Task: estimate the DFT (PBEsol) result for PbSi2Ge3 (space group Imm2).
Answer: cell length a 4.069 Å, b-axis lattice constant 12.25 Å, lattice constant c 5.825 Å, crystallographic density Dx 5.507 g cm⁻³, average nearest-neighbor distance 2.448 Å and smallest interatomic separation 2.402 Å